First-principles data

We ran r²SCAN+rVV10+SOC on Au substituting for Ag in ZrNi4Ag [F-43m] (1 in 4) and found that its density of states within about 0.4 eV of the Fermi level is 0.685 states/eV per atom.
When a neutral Ge vacancy (site 4 of 4) in Rh3IrGe4 [Pm] (32-atom cell) is calculated with DFT-PBEsol, the density of states within about 0.4 eV of the Fermi level is 0.524 states/eV per atom.
When Co at the Ru position in Mg2Pt9Ru [P4/mmm, tetragonal] (on 1 of 4 sublattice sites) is calculated with DFT-PBEsol, the density of states within about 0.4 eV of the Fermi level is 0.920 states/eV per atom, the spin polarisation near the Fermi level is -4.58 %, the net spin moment of the cell is 3.699 μB and the largest spin moment on one atom is 2.077 μB.
We ran DFT-PBEsol on the neutral As vacancy (site 1 of 2) in As3In6P2Sb [P2/m, monoclinic] (24-site supercell) and found that its density of states within about 0.4 eV of the Fermi level is 0.424 states/eV per atom.
We ran DFT-r2SCAN on neutral interstitial C in LaMgSn [P63/mmc, hexagonal] (36-site supercell) and found that its density of states within about 0.4 eV of the Fermi level is 0.468 states/eV per atom.
When a neutral Pt vacancy (next to 4 Pt and 8 Rh) in Rh2Pt3 [I4/mmm] (45-atom cell) is calculated with DFT-r2SCAN, the density of states within about 0.4 eV of the Fermi level is 1.459 states/eV per atom.
We ran DFT-r2SCAN on As at the P position in FeHfP [Pnma, orthorhombic] (on 1 of 8 sublattice sites) and found that its density of states within about 0.4 eV of the Fermi level is 0.623 states/eV per atom.
We ran DFT-PBEsol on a neutral native Zr interstitial in GaN2SnZr4 [P-6m2, hexagonal] (32-site supercell) and found that its density of states within about 0.4 eV of the Fermi level is 0.474 states/eV per atom.
We ran DFT-PBEsol on the neutral Ta vacancy in Rh9Sc2Ta [P4/mmm, tetragonal] (48-site supercell) and found that its density of states within about 0.4 eV of the Fermi level is 0.958 states/eV per atom.
When BaEu2NiO5 [Immm, orthorhombic] is calculated with DFT-PBEsol, the density of states within about 0.4 eV of the Fermi level is 1.573 states/eV per atom, the spin polarisation near the Fermi level is 91.13 % and the largest spin moment on one atom is 6.216 μB.
We ran DFT-HSE06 on P at the As position (site 3 of 3) in As4Ca2NbNi3 [C222, orthorhombic] (on 1 of 12 sublattice sites) and found that its density of states within about 0.4 eV of the Fermi level is 0.347 states/eV per atom.
We ran r²SCAN-L on Bi at the Sb position in LaSbTeY [R3m, rhombohedral] (on 1 of 7 sublattice sites) and found that its density of states within about 0.4 eV of the Fermi level is 0.474 states/eV per atom.
When AlGe4Pb2SnTi8 [C2/m, monoclinic] is calculated with DFT-PBEsol, the density of states within about 0.4 eV of the Fermi level is 0.617 states/eV per atom.
We ran r²SCAN+SOC on Cl at the Te position in As3TeY4 [P63/mmc, hexagonal] (on 1 of 6 sublattice sites) and found that its density of states within about 0.4 eV of the Fermi level is 0.283 states/eV per atom.
When a neutral Ru-on-Ga antisite defect in Ga2RuY6 [P31m, trigonal] (27-site supercell) is calculated with DFT-PBEsol (remark: doubtful: the average over energy may be far from the value at the Fermi level itself, and can even change the other way), the density of states within about 0.4 eV of the Fermi level is 1.041 states/eV per atom.
We ran DFT (LDA) on Hf3Ir6Sc2Y [Immm, orthorhombic] and found that its density of states within about 0.4 eV of the Fermi level is 0.607 states/eV per atom.
When a neutral Te-on-S antisite defect (site 3 of 3) in ordered MoVS1.5Te2.5 [P3m1, trigonal] (36-site supercell) is calculated with r²SCAN+rVV10, the density of states within about 0.4 eV of the Fermi level is 0.235 states/eV per atom, the spin polarisation near the Fermi level is 12.53 %, the net spin moment of the cell is 5.955 μB and the largest spin moment on one atom is 1.206 μB.
We ran r²SCAN+SOC on Li at the Au position in AuCoIr2La6 [R3, rhombohedral] (on 1 of 4 sublattice sites) and found that its density of states within about 0.4 eV of the Fermi level is 0.793 states/eV per atom.
We ran DFT-PBEsol on a neutral Nb-on-Mo antisite defect (site 4 of 4) in Mo15Nb [Pm-3m, cubic] (32-site supercell) and found that its density of states within about 0.4 eV of the Fermi level is 0.577 states/eV per atom.
We ran DFT-r2SCAN on Mn substituting for Fe (next to 8 Fe) in Fe5Si3 [Im-3m] (20% Mn) and found that its density of states within about 0.4 eV of the Fermi level is 0.320 states/eV per atom, its spin polarisation near the Fermi level is 93.39 %, its net spin moment of the cell is 3 μB and its largest spin moment on one atom is 2.850 μB.
When neutral interstitial O in Fe3Ge2La [P63/mmc, hexagonal] (36-site supercell) is calculated with DFT-PBEsol (remark: doubtful: the cell isn't fully relaxed), the density of states within about 0.4 eV of the Fermi level is 0.818 states/eV per atom, the spin polarisation near the Fermi level is -22.78 %, the net spin moment of the cell is 29.11 μB and the largest spin moment on one atom is 2.474 μB.
We ran DFT-PBEsol on W at the Mo position (site 2 of 4) in C3Mo4N5Ti4 [P3m1, trigonal] (25% W substitution) and found that its density of states within about 0.4 eV of the Fermi level is 0.491 states/eV per atom.
We ran DFT (LDA) on Ba3Ga5 [P63/mmc, hexagonal] and found that its density of states within about 0.4 eV of the Fermi level is 0.478 states/eV per atom.
When Mo at the Ir position in Cu3Au-type Ir3Nb (on 1 of 24 sublattice sites) is calculated with DFT-PBEsol, the density of states within about 0.4 eV of the Fermi level is 0.482 states/eV per atom.
When Mg substituting for Sc in ScHf2Pt2 [P4/mbm] (1 in 6) is calculated with DFT-HSE06, the density of states within about 0.4 eV of the Fermi level is 0.602 states/eV per atom.
When FeNi7Pt4 [P-1, triclinic] is calculated with DFT-r2SCAN, the density of states within about 0.4 eV of the Fermi level is 0.869 states/eV per atom, the spin polarisation near the Fermi level is -62.66 % and the largest spin moment on one atom is 3.300 μB.
When Zn at the Zr position in Co2Si2Zr [I4/mmm, tetragonal] (on 1 of 5 sublattice sites) is calculated with AM05, the density of states within about 0.4 eV of the Fermi level is 0.564 states/eV per atom.
We ran HSEsol on neutral interstitial Ar in CaInMg [P31m, trigonal] (27-site supercell) and found that its density of states within about 0.4 eV of the Fermi level is 0.403 states/eV per atom.
We ran HSEsol on Rh at the Co position in CoSn2 [I4/mcm, tetragonal] (on 1 of 8 sublattice sites) and found that its density of states within about 0.4 eV of the Fermi level is 0.305 states/eV per atom.
When Nb substituting for Zr in ScZrBi [I4/mmm] (1 in 10) is calculated with HSEsol, the density of states within about 0.4 eV of the Fermi level is 0.724 states/eV per atom.
When a neutral Mo-on-Nb antisite (site 2 of 2) in ZrNb2MoS8 [P3m1] (36-atom cell) is calculated with mBEEF (remark: doubtful: a missing or small moment may come from starting with too little spin, or none), the density of states within about 0.4 eV of the Fermi level is 0.345 states/eV per atom, the spin polarisation near the Fermi level is -12.20 %, the net spin moment of the cell is 1.337 μB and the largest spin moment on one atom is 0.368 μB.
We ran DFT-r2SCAN on a neutral native O interstitial in NO3Zr8 [C2/m, monoclinic] (36-site supercell) and found that its density of states within about 0.4 eV of the Fermi level is 0.388 states/eV per atom.